Q: What does PBEsol+DMFT give for a (111) slab of Ca2 H6 Ru1 (Fm-3m, No. 225) (4.1 Å film)?
A: The calculated band gap is 2.9 eV.

Task: estimate the DFT-r2SCAN result for Ga1 O2 Tl1 (Ima2, No. 46).
Answer: calculated band gap 2.8 eV

Q: What does r²SCAN+SOC give for a (100) slab of Ag8 Au3 (C2/m, No. 12) (4.4 Å film)?
A: The calculated band gap is 0.0 eV.

Task: estimate the DFT-PBEsol result for a (11-20) slab of Li1 P1 Sr1 (P63/mmc, No. 194) (8.7 Å film).
Answer: calculated band gap 0.9 eV

Task: estimate the DFT-HSE06 result for the (11-20) surface of YGaN2 (P3m1) (3.5 Å film).
Answer: calculated band gap 2.5 eV

Task: estimate the GW (G₀W₀@PBEsol) result for Al1 B3 N2 P2 (Cm, No. 8).
Answer: calculated band gap 2.5 eV

Task: estimate the HISS result for a (110) slab of La2 Mg1 Zn1 (P4/mmm, No. 123) (5.3 Å film).
Answer: calculated band gap 0.0 eV

Q: What does DFT-PBEsol give for Co1 Ge6 Ir3 Rh2 Sr3 (F222, No. 22)?
A: The calculated band gap is 0.0 eV.

Task: estimate the DFT-r2SCAN result for a (100) slab of Al1 In3 Sb4 (C2/m, No. 12) (21.0 Å film).
Answer: calculated band gap 0.0 eV

Task: estimate the HSE12s result for Ge1 Se6 Sn5 (C2/m, No. 12).
Answer: calculated band gap 0.0 eV

Task: estimate the DFT-HSE06 result for a (100) slab of Cu1 Pt1 Zr4 (I422, No. 97) (10.0 Å film).
Answer: calculated band gap 0.0 eV

Q: What does MS-B86bl give for As1 Ce1 O1 Ru1 (P4/nmm, No. 129)?
A: The calculated band gap is 0.0 eV.